Calculated properties

When Sr2SiO4 in P21/m is calculated with DFT (r2SCAN), the energy offset between the first and second valence bands is 0.24 eV.